When the (100) facet of cubic Ti$_{2}$WAl in Fm$\bar{3}$m is calculated with r²SCAN, the surface energy is 2.58 J/m².

When hexagonal EuTa$_{7}$O$_{19}$ in P$\bar{6}$c2 is calculated with r²SCAN (remark: the magnetic order is undecided), the net moment is 0.22 μB per atom.